DFT results

PET-MAD-S 1.6 (machine-learned potential) gives monoclinic Be4Zn6Se3STe6 (Pm) an elastic Debye temperature θD of 266.2 K.